Calculated properties

Formula	Symmetry	Case	Theory	Remark	Result
the aqueous conversion of [TiCl(OH)2(H2O)3] (octahedral, doublet) to [TiCl(OH)2(H2O)2] (trigonal bipyramidal, doublet)	-	balanced by liquid water	r2SCAN-D4/SMD//B3LYP-D4 with no outer waters	not checked against measurements	Gibbs energy change under standard-state conditions at 25 °C -1.3 kJ mol⁻¹
amorphous Ga-Zn oxide (Ga:Zn = 1:2)	-	H atom (neighbours Zn at 1.62 Å (which has 3 O), Zn at 1.85 Å (4 O); nearest O at 2.64 and 2.67 Å) at an O vacancy with one H 2.8 Å away (charge -1; as H on metal; the missing O was bonded to 3 Ga; the metals nearest to the vacant site are Ga at 1.5 Å, Ga at 1.6 Å, Ga at 2.5 Å, Zn at 3.3 Å and Zn at 3.7 Å)	LAK on r2SCAN geometries	such values missed their lab check, which had only other elements; a learned potential made the glass; metals trap two of the electrons, and in HSE06 such forms are almost never as stable as charge +1	²H quadrupole coupling constant C_Q 0.049 MHz; EFG asymmetry parameter η 0.60
reaction of GeH₃OH with H₂O to form GeH₂(OH)₂ and H₂ in the gas phase	-	-	transition-state theory with Eckart tunneling on PW6B95-D3(BJ)//ωB97X-D3(BJ)	the same calculation in ωB97M-V missed its lab check on rates	common logarithm of the high-pressure limiting rate coefficient in cm³ molecule⁻¹ s⁻¹ at 100 °C -35.6; common logarithm of the high-pressure limiting rate coefficient in cm³ molecule⁻¹ s⁻¹ at 200 °C -31.0; common logarithm of the high-pressure limiting rate coefficient in cm³ molecule⁻¹ s⁻¹ at 300 °C -27.9; common logarithm of the high-pressure limiting rate coefficient in cm³ molecule⁻¹ s⁻¹ at 400 °C -25.7
pristine monoclinic ZrO₂(1̄11)	-	surface Zr atom (bonded to 6 O and H; 1.3 Å below the adsorbate-free surface's top heavy atom) beside intact adsorbed trisilylamine, at a coverage of 0.75/nm²	HSE06 ΔSCF on r2SCAN+rVV10 geometries	its lab check passed, but had no case like this; at best metastable, as a reacted form is lower; less sure for a transition metal in a compound	Zr 3d5/2 binding energy shift relative to the substrate peak -0.04 eV
third transition state in the aqueous cleavage of the Si-O bond of Si(CH3)F2-OSiH3 (a cluster model of a low-k organosilicate) by HF2⁻	-	3 further explicit waters, etchant at 1 mol/L, associative path; at this point: Si-O breaks	B3LYP-D4/C-PCM	the vibrations don't confirm a saddle	Si-O bond distance (bond to the leaving group) 2.472 Å
H2O2 adsorbed on Si(111), with one Cl on each top Si atom	-	coverage 0.87 per nm², intact	rev-vdW-DF2//r2SCAN+rVV10	not checked against measurements; at best metastable, as a reacted form is lower in r2SCAN+rVV10	adsorption energy (negative if bound) -0.16 eV
SiO₂(101) (α-cristobalite, OSiMe3: 2.4 nm⁻², OH: 2.4 nm⁻²)	-	O atom (in a molecule with no bond to the surface; bonded to C and Si; one of 4 alike) of intact adsorbed Si(OEt)4, at a coverage of 0.61/nm²	PBEsol ΔSCF on r2SCAN+rVV10 geometries	its lab check passed, but had no case like this; one of several forms of this termination	O 1s core-level binding energy (CLBE, from the surface's pre-adsorption vacuum level, aligned to one measured peak) 537.30 eV; O 1s binding energy shift relative to the substrate peak 0.08 eV
zincblende ZnS	-	Ag_{Zn} defect	r2SCAN meta-GGA	-	distance between Ag and its nearest neighbor S in the 0 charge state 2.44 Å; off-centre displacement of the Ag atom at charge 0 0.01 Å; distance between Ag and its nearest neighbor S in the -1 charge state 2.46 Å; off-centre displacement of the Ag atom at charge -1 0.07 Å
amorphous In-Ga-Zn oxide (In:Ga:Zn = 4:1:1)	-	Ga atom (bonded to 4 O; 3.28 Å from the defect) at interstitial H (charge -1; as a hydroxyl; nearest metals In at 2.6 Å, In at 2.7 Å, In at 2.8 Å, Zn at 3.2 Å and In at 3.2 Å)	r2SCAN meta-GGA	not checked against measurements; a learned potential made the glass; it may ionize in a larger cell; metals trap two of the electrons, and in HSE06 such forms are almost never as stable as charge +1; without the cell's charged background, about 0.2 eV higher per unit of positive charge; with the core hole its sign may differ	Ga 1s BE shift (initial state only) vs. mean Ga BE of the defect-free film 0.10 eV; initial-state ΔBE(Ga 1s) vs. the same atom without the defect 0.06 eV
Zr segregant at the coincidence interface between Ir(111) and β-Si₃N₄(0001)	-	one solute per 1.60 nm² of interface, lattice-matched at 25:3 surface cells with a 30° twist, mismatch strain of 3.2% and 3.2% taken up by Si₃N₄	DFT (PBEsol)	not checked against measurements; an idealized interface, with no sites tried inside the Si3N4	energy change on moving the solute from a substitutional site in bulk Ir to the most stable segregation site -1.97 eV
substitutional Zn on the W site in amorphous WSi₂	-	average over sites	RPBE on r2SCAN geometries	not checked against measurements; a learned potential made the glass; sites were chosen for an easy hop of the host's atom	migration barrier into a neighboring W vacancy 0.59 eV
zinc-blende InP	F-43m	P on In's site, net spin 1 μB at charge +1 and 0 μB at charge 0, in a metastable form at charge 0	HSE06 hybrid DFT	such values missed their lab check	PL FWHM (0 K, hole capture, initial charge 0) 0.14 eV